At the r2SCAN+rVV10 level, the reaction O-H* + HfCl4 → O-HfCl3* + HCl (first ligand exchange) on α-quartz SiO2(10-10) with 7.6 vicinal silanols per nm² (1.31 nm² cell) shows a transition-state interatomic distance of the H–Cl bond made in the reaction of 1.30 Å, a transition-state interatomic distance of the Hf–O bond made in the reaction of 1.94 Å, a TS bond length of the O–H bond that is cleaved of 2.60 Å, a TS bond length of the Hf–Cl bond that is cleaved of 3.03 Å and a lower limit of the transition-state imaginary frequency of 180 1/cm.